Within r²SCAN+rVV10, polar orthorhombic (Pca21) ZrO2 with Ti on 18.8% of the cation sites (0 GPa, one Zr26Ti6O64 quasirandom supercell, spatially uniform +P to −P switching, tetragonal pathway) is found to have an average volume per cation in the transition-state structure of 33.30 Å³ and a computed band-gap energy (at the transition state) of 3.4 eV.

Within transition-state theory on optB88-vdW//r²SCAN+rVV10, the reaction RuO4 → RuO3* + O* at a full inhibitor layer of ethanol (bound by EtOH → C2H5O* + ½ H2; 4.7 per nm²) on clean Cu(111) (supercell area 1.48 nm², p_gas = 10 Pa) (remark: not checked against measurements; from a constrained structure, not a true saddle; the inhibitors move aside, over an unknown barrier; with estimated vibrations) is found to have an Arrhenius parameter E_a for the rate constant from the adsorbed state at 250 °C of 0.14 eV, a log10[k(250 °C)/s⁻¹] for the adsorbed precursor state reacting of 11.9 and a lg(r_f / s⁻¹) per site, reverse reaction excluded, T = 250 °C of 4.3.